{"compound": "GaYI₂Cl₂", "space_group": "P-1, #2", "method": "optB86b-vdW", "remark": "doubtful: it includes the strain energy of another functional's geometry", "YGaI₄–YGaCl₄ mixing energy (C2/m endmembers as reference) [meV per atom]": 10.80}